Cd4S2SeTe (P3m1), -2% uniaxial strain along [0001]
functional: Stillinger-Weber (force field)
remark: without LO-TO splitting
top zone-centre optical mode: 363 1/cm